Simulation summary

[AM05] Fe3CoB4 in Imm2, No. 44, uniaxial strain ε = +1% along [100]: net magnetic moment μ = 0.54 μB/atom
[PBEsol] AgNbO3 in P4/mbm, No. 127, biaxially strained by -2% in the (001) plane: strain along the (001) plane normal = 1.022 %